{"formula": "Fm-3m RbF(100) on R-3m NaHoS2(10-14)", "xc": "r2SCAN+rVV10", "work of separation (WoS) [J/m^2]": 0.729, "minimum interfacial distance [Å]": 2.24, "dipole-induced potential shift at the interface [eV]": -3.43}
{"formula": "Cu(100) [Fm-3m] covered by LaBi(100) [Fm-3m]", "xc": "r2SCAN+rVV10", "work of separation (WoS) [J/m^2]": 1.65, "minimum interfacial distance [Å]": 2.65, "work function of the film minus that of the substrate [eV]": -0.818}
{"formula": "LuPO4(100) [I41/amd] covered by Pt2Si(101) [I4/mmm]", "xc": "r2SCAN+rVV10", "remark": "this method failed a lab check: work of separation", "work of separation (WoS) [J/m^2]": 0.728}
{"formula": "W(110) [Im-3m] covered by Ni3B(010) [Pnma], fit 2", "xc": "r2SCAN+rVV10", "work of separation (WoS) [J/m^2]": 5.66, "minimum interfacial distance [Å]": 2.36, "work function of the film minus that of the substrate [eV]": -0.135}
{"formula": "YSF(0001) [P63/mmc] covered by Ag(100) [Fm-3m], fit 4", "xc": "r2SCAN+rVV10", "remark": "this method failed a lab check: work of separation", "work of separation (WoS) [J/m^2]": 0.418}
{"formula": "MgH2(100) [P42/mnm] covered by GaSb(110) [F-43m]", "xc": "r2SCAN+rVV10", "work of separation (WoS) [J/m^2]": 0.608, "minimum interfacial distance [Å]": 1.73, "dipole-induced potential shift at the interface [eV]": 0.420}
{"formula": "Cu(110) [Fm-3m] covered by PdHg(101) [P4/mmm], fit 4", "xc": "r2SCAN+rVV10", "work of separation (WoS) [J/m^2]": 2.45, "minimum interfacial distance [Å]": 2.47, "work function of the film minus that of the substrate [eV]": 0.227}
{"formula": "MgGeN2(010) [Pna21] covered by NaCl(110) [Fm-3m]", "xc": "r2SCAN+rVV10", "work of separation (WoS) [J/m^2]": 0.584, "minimum interfacial distance [Å]": 2.25, "dipole-induced potential shift at the interface [eV]": -1.04}
{"formula": "P6/mmm ThNi2(0001) on P63/mcm Hf5Ge3(0001)", "xc": "r2SCAN+rVV10", "work of separation (WoS) [J/m^2]": 4.80, "minimum interfacial distance [Å]": 2.32, "work function of the film minus that of the substrate [eV]": 1.53}
{"formula": "Fm-3m LaSe(100) on Fm-3m HfO2(111)", "xc": "r2SCAN+rVV10", "remark": "this method failed a lab check: work of separation", "work of separation (WoS) [J/m^2]": 0.675}
{"formula": "CaSe(100) [Fm-3m] covered by La4O4Se3(100) [Amm2]", "xc": "r2SCAN+rVV10", "work of separation (WoS) [J/m^2]": 0.717, "minimum interfacial distance [Å]": 2.38, "dipole-induced potential shift at the interface [eV]": -0.463}
{"formula": "Immm Na2PtO2(001) on P42/mnm MgSb2O6(100)", "xc": "r2SCAN+rVV10", "work of separation (WoS) [J/m^2]": 1.65, "minimum interfacial distance [Å]": 2.16, "dipole-induced potential shift at the interface [eV]": -4.74}